Within rev-vdW-DF2//r2SCAN+rVV10, the reaction acetone → acetone* (bound by its C and its O) on amorphous HfO2 with 6.7 OH/nm² (slab cell with a surface area of 1.19 nm²) (remark: r2SCAN+rVV10 missed its lab check on barriers; one patch of a glass that a learned potential made) is found to have an activation energy from the adsorbed state of 0.50 eV and a transition-state energy relative to the separated reactants of -0.39 eV.

Within optB88-vdW//r2SCAN+rVV10, the reaction Mo(CO)6 → Mo(CO)5* + CO* on bare TiN(100) (1.16 nm² cell) (remark: r2SCAN+rVV10 missed its lab check on barriers; a higher saddle may lie on the way; an unconfirmed saddle) is found to have an activation energy from the adsorbed state of 0.51 eV and a transition-state energy relative to the separated reactants of -0.82 eV.